Simulation summary

Task: estimate the DFT-r2SCAN result for Se substituting for Si at the NiSi(212)/Si(001) interface (1.69·10¹⁴ at./cm²) (remark: an idealized interface; this method failed its lab check).
Answer: change in electron barrier height upon doping -0.27 eV

Q: What does DFT-r2SCAN give for Se in place of Si at the interface of MoSi2(110) on Si(001) (1.12×10¹⁴ per cm²) (remark: an idealized interface; this method failed its lab check)?
A: The change in electron barrier height upon doping is -0.35 eV.